MgZnTe2 (R3m) by PBEsol -> volume 30.6 Å³/atom